With r2SCAN+rVV10, we obtain for the reaction Si-H* + GeCl4 → Si-Cl* + GeHCl3 on Si(110), with one H on each top Si atom (1.25 nm² cell) a Si–Cl bond length of the newly formed bond in the product of 2.09 Å.